Formula; Symmetry; System; Method; Remark; Nearest-neighbour distance dNN of Ge (neighbour: Bi), charge -2 [Å]; Ge dopant offset from the lattice site at q = -2 [Å]
rhombohedral Bi2Se3; R-3m; Ge on Se's site, on the 6c site with 3 Bi neighbours at a mean 2.85 Å; DD-RSH-CAM; this charge state isn't settled; 2.85; 0.46